First-principles data

According to DFT-PBEsol, perovskite BaTiO3 with 1 Bi for Ba and 1 K for Ba in 8 formula units (lowest arrangement found, stress-free, space group Cm) (remark: not checked against measurements; functionals give different space groups) has a lowest zone-centre optical mode frequency (40-atom cell, LO–TO splitting neglected) of 41 cm⁻¹ and an ω_max(Γ) (optical modes, 40-atom cell, no LO-TO splitting) of 788 cm⁻¹. According to DFT-PBEsol, perovskite CaTiO3 with 1 Bi and 1 K co-substituted on the Ca site in 8 formula units (cell relaxed to zero stress, most favorable configuration found, in space group Pm) (remark: not checked against measurements; functionals give different space groups) has a lowest zone-centre optical mode frequency (40-atom cell, LO–TO splitting neglected) of 44 cm⁻¹ and an ω_max(Γ) (optical modes, 40-atom cell, no LO-TO splitting) of 817 cm⁻¹. According to DFT-PBEsol, Ba4Ti3O10 in the Ruddlesden-Popper structure (stress-free, space group Fmm2) (remark: not checked against measurements) has a lowest zone-centre optical mode frequency (34-atom cell, LO–TO splitting neglected) of 63 cm⁻¹ and an ω_max(Γ) (optical modes, 34-atom cell, no LO-TO splitting) of 755 cm⁻¹. According to DFT-PBEsol, RP-phase Sr4Ti3O10 with 4 Pb_Sr per 2 f.u. (relaxed to zero stress, lowest-energy configuration sampled, SG P1) (remark: not checked against measurements) has a lowest zone-centre optical mode frequency (34-atom cell, LO–TO splitting neglected) of 34 cm⁻¹ and an ω_max(Γ) (optical modes, 34-atom cell, no LO-TO splitting) of 815 cm⁻¹.